First-principles data

When Co on Si's site in Ni2Si (Pnma) is calculated with RPBE (remark: not checked against measurements), the formation energy relative to the most stable Co site in the extreme Ni-rich limit, where a native defect has zero formation energy is 0.32 eV, the formation energy relative to the most stable Co site in the extreme Si-rich limit, where a native defect has zero formation energy is 3.38 eV and the relative formation energy of Co (most stable site = 0) at chemical potentials midway between the two limits is 1.85 eV.
We ran RPBE on Co_V in vanadium disilicide (P6₂22) (remark: not checked against measurements) and found that its formation energy relative to the most stable Co site in the extreme V-rich limit, where a native defect has zero formation energy is 1.09 eV, its formation energy relative to the most stable Co site in the extreme Si-rich limit, where a native defect has zero formation energy is 0.00 eV and its relative formation energy of Co (most stable site = 0) at chemical potentials midway between the two limits is 0.00 eV.
We ran r2SCAN on Co_Si in ruthenium monosilicide (Pm-3m) (remark: not checked against measurements) and found that its formation energy relative to the most stable Co site in the extreme Ru-rich limit, where a native defect has zero formation energy is 0.88 eV, its formation energy relative to the most stable Co site in the extreme Si-rich limit, where a native defect has zero formation energy is 2.34 eV and its relative formation energy of Co (most stable site = 0) at chemical potentials midway between the two limits is 1.61 eV.
When Co_Al in scandium trialuminide (Pm-3m) is calculated with RPBE (remark: not checked against measurements; it's magnetic in only some functionals), the formation energy relative to the most stable Co site in the extreme Al-rich limit, where a native defect has zero formation energy is 0.44 eV, the formation energy relative to the most stable Co site in the extreme Sc-rich limit, where a native defect has zero formation energy is 0.00 eV and the relative formation energy of Co (most stable site = 0) at chemical potentials midway between the two limits is 0.00 eV.
When Co on Nb's site in Al3Nb (I4/mmm) (D022 structure) is calculated with r2SCAN (remark: not checked against measurements), the formation energy relative to the most stable Co site in the extreme Al-rich limit, where a native defect has zero formation energy is 0.00 eV, the formation energy relative to the most stable Co site in the extreme Nb-rich limit, where a native defect has zero formation energy is 2.28 eV and the relative formation energy of Co (most stable site = 0) at chemical potentials midway between the two limits is 0.09 eV.
When Co_Ti in titanium disilicide (Fddd) (a < b < c axis setting) is calculated with PBEsol (remark: not checked against measurements), the formation energy relative to the most stable Co site in the extreme Ti-rich limit, where a native defect has zero formation energy is 1.07 eV, the formation energy relative to the most stable Co site in the extreme Si-rich limit, where a native defect has zero formation energy is 0.00 eV and the relative formation energy of Co (most stable site = 0) at chemical potentials midway between the two limits is 0.00 eV.
When Co_W in tungsten disilicide (I4/mmm) is calculated with PBEsol (remark: not checked against measurements; it's magnetic in only some functionals), the formation energy relative to the most stable Co site in the extreme W-rich limit, where a native defect has zero formation energy is 3.40 eV, the formation energy relative to the most stable Co site in the extreme Si-rich limit, where a native defect has zero formation energy is 0.00 eV and the relative formation energy of Co (most stable site = 0) at chemical potentials midway between the two limits is 0.00 eV.
When Co on Si's site in TiSi (Pnma) is calculated with r2SCAN (remark: not checked against measurements; it's magnetic in only some functionals), the formation energy relative to the most stable Co site in the extreme Ti-rich limit, where a native defect has zero formation energy is 0.00 eV, the formation energy relative to the most stable Co site in the extreme Si-rich limit, where a native defect has zero formation energy is 2.95 eV and the relative formation energy of Co (most stable site = 0) at chemical potentials midway between the two limits is 0.00 eV.